Within Boltzmann equation in PET-MAD, on a structure that the potential relaxed and DFT didn't, rhombohedral AlN4PSi (space group R-3, #148) (temperature: 300, grain: 20) is found to have a share of the lattice thermal conductivity that is tunnelling between modes at 300 K by the Boltzmann equation in a learned potential of 2.03 %, a share of the heat-carrying phonons' scattering that is by four-phonon collisions at 300 K by the Boltzmann equation in a learned potential of 3.2 %, a free path beyond which half of the heat is carried at 300 K by the Boltzmann equation in a learned potential of 287.4 nm, a lattice thermal conductivity along a at 300 K by the Boltzmann equation in a learned potential of 38.63 W/(m K), a lattice thermal conductivity along b at 300 K by the Boltzmann equation in a learned potential of 38.63 W/(m K) and a lattice thermal conductivity along c at 300 K by the Boltzmann equation in a learned potential of 61.33 W/(m K). Within DFT (r2SCAN), tetragonal Al8GaK3 (space group I-4m2, #119) is found to have a bulk modulus of 39 GPa. monoclinic Hf3K2O8 (space group P2_1/m, #11) was studied in r²SCAN0, of the electrons alone, at long wavelengths, where its birefringence equals 0.126 and its refractive index equals 1.643. Within hybrid DFT (HSE06), tetragonal AlAsO8Ti2 (space group I-42d, #122) (temperature: 300) is found to have a lattice thermal conductivity along c at 300 K by the Boltzmann equation in HSE06 of 17.15 W/(m K). Within DFT (r2SCAN), tetragonal Be6O8Si (space group I-42m, #121) is found to have a computed band gap of 7.50 eV. hexagonal GeTe (space group P6_3mc, #186) was studied in r²SCAN+D4, where its net magnetic moment equals 0.00 μB per atom. monoclinic HfO9V3 (space group Cc, #9) was studied in r²SCAN+DMFT at 600 K with no U on the anions, paramagnetic, at long wavelengths, where its long-wave refractive index by DMFT equals 2.40. Within DFT (r2SCAN), monoclinic Bi3Ge3LaS9Se3 (space group Cc, #9) is found to have a volume of 25.3 Å³ per atom. Within BEEF-vdW, orthorhombic AuCuSc (space group Cmcm, #63) is found to have a net magnetic moment of 0.00 μB per atom. Within r²SCAN+rVV10, orthorhombic CdGeK2Se4 (space group Pca2_1, #29) is found to have a bulk modulus of 23 GPa. Within r²SCAN+U, ζ-V2O5 (space group C2/m) is found to have a net magnetic moment of 0.00 μB per atom. Within hybrid DFT (HSE06), BeB2CN4 (space group P1) is found to have a computed band gap of 4.10 eV. Within r²SCAN+rVV10, In3SbSe2 (space group I4/mmm) is found to have a density of 6.73 g/cm³, an energy above competing phases of 64 meV/atom, a cohesive energy of 3.13 eV/atom and a states at Fermi level of 0.30 per eV per atom. Within r²SCAN+U, rhombohedral CdNiO2 (space group R-3m, #166) is found to have a volume of 11.0 Å³ per atom. AuCd-type IrMo (no spin) was studied in DFT (r2SCAN), where its formation energy equals -0.34 eV per atom. Within G0W0 with spin-orbit coupling, rhombohedral HfO6Te2 (space group R-3, #148) is found to have a computed band gap of 5.49 eV.